{"compound": "TaN(001)/a-HfO2/TaN(001) MIM structure with 4.8 added oxygen atoms per nm²", "system": "interstitial O (1.9 Å into the amorphous HfO2 from the electrode's outer plane; nearest its centre are O at 0.0 Å, Ta at 2.0 Å and Hf at 2.1 Å) in a stack", "method": "PBEsol on r²SCAN geometries", "remark": "atoms' shifts narrowly missed their lab check; one small model of the interface; the stack has a lower, rebuilt form; includes a wider rearrangement of the stack", "initial-state N 1s binding-energy shift caused by the defect (one atom 3.4 Å from the defect's centre) [eV]": -0.17, "initial-state Hf 4f binding-energy shift caused by the defect (one atom 3.5 Å from the defect's centre) [eV]": -0.10, "initial-state O 1s binding-energy shift caused by the defect (one atom 3.8 Å from the defect's centre) [eV]": -0.03}
{"compound": "Al2SiO5/GaN(0001)", "system": "Ga dangling bond (backed by three N) with Si in place of the Ga (charge +2; 1.4 Å into the GaN from the interface at the Ga face (0001) of GaN; nearest its centre are Si at 0.0 Å, N at 1.7 Å and N at 1.7 Å) in a stack", "method": "PBEsol on HSE06 geometries", "remark": "atoms' shifts narrowly missed their lab check; one small model of the interface", "initial-state N 1s binding-energy shift caused by the defect (one atom 1.7 Å from the defect's centre, the 3rd highest in value of 3 sorts there) [eV]": 1.45, "initial-state N 1s binding-energy shift caused by the defect (one atom 1.7 Å from the defect's centre, the 2nd highest in value of 3 sorts there) [eV]": 1.59, "initial-state N 1s binding-energy shift caused by the defect (one atom 1.7 Å from the defect's centre, the highest in value of 3 sorts there) [eV]": 1.74, "initial-state N 1s binding-energy shift caused by the defect (one atom 2.6 Å from the defect's centre) [eV]": 1.19, "initial-state Ga 2p binding-energy shift caused by the defect (one atom 2.9 Å from the defect's centre, the 3rd highest in value of 3 sorts there) [eV]": 1.13, "initial-state Ga 2p binding-energy shift caused by the defect (one atom 2.9 Å from the defect's centre, the 2nd highest in value of 3 sorts there) [eV]": 1.19}
{"compound": "amorphous layers of HfO2 and SiO2 between TiN(001) contacts with 1.7 × 10¹⁴ cm⁻² of additional oxygen", "system": "N vacancy (in the electrode's outer plane against the amorphous HfO2; nearest its centre are Ti at 2.1 Å, Ti at 2.2 Å and Ti at 2.2 Å) in a stack", "method": "PBEsol on r²SCAN geometries", "remark": "atoms' shifts narrowly missed their lab check; one small model of the interface; the stack has a lower, rebuilt form", "initial-state N 1s binding-energy shift caused by the defect (one atom 2.9 Å from the defect's centre, the higher in value of 2 sorts there) [eV]": 0.06, "initial-state O 1s binding-energy shift caused by the defect (mean over 2 atoms 3.0 Å from the defect's centre) [eV]": 0.12, "initial-state N 1s binding-energy shift caused by the defect (mean over 2 atoms 3.0 Å from the defect's centre, the lower in value of 2 sorts there) [eV]": -0.01, "initial-state N 1s binding-energy shift caused by the defect (mean over 2 atoms 3.0 Å from the defect's centre, the higher in value of 2 sorts there) [eV]": 0.08, "initial-state O 1s binding-energy shift caused by the defect (one atom 3.1 Å from the defect's centre) [eV]": 0.11}
{"compound": "amorphous SiO2 between TiN(001) electrodes with 1.7 more O per nm²", "system": "La on Si's site (2.9 Å into the amorphous SiO2 from the electrode's outer plane; nearest its centre are La at 0.0 Å, O at 2.2 Å and O at 2.3 Å) in a stack", "method": "PBEsol on r²SCAN geometries", "remark": "atoms' shifts narrowly missed their lab check; one small model of the interface; atoms move off their sites", "initial-state N 1s binding-energy shift caused by the defect (one atom 3.7 Å from the defect's centre) [eV]": -0.19, "initial-state Si 2p binding-energy shift caused by the defect (one atom 3.7 Å from the defect's centre) [eV]": -0.26, "initial-state O 1s binding-energy shift caused by the defect (one atom 3.7 Å from the defect's centre) [eV]": 0.35, "initial-state Ti 2p binding-energy shift caused by the defect (one atom 3.8 Å from the defect's centre) [eV]": -0.07}
{"compound": "Si3N4/GaN (polar faces)", "system": "N vacancy (charge -1; 6.0 Å into the GaN from the interface at the N face (000-1) of GaN; nearest its centre are Ga at 1.8 Å, Ga at 1.8 Å and Ga at 1.8 Å) in a stack", "method": "PBEsol on HSE06 geometries", "remark": "atoms' shifts narrowly missed their lab check; one small model of the interface", "initial-state N 1s binding-energy shift caused by the defect (one atom 3.3 Å from the defect's centre, the lower in value of 2 sorts there) [eV]": -0.68, "initial-state N 1s binding-energy shift caused by the defect (mean over 3 atoms 3.3 Å from the defect's centre, the higher in value of 2 sorts there) [eV]": -0.51}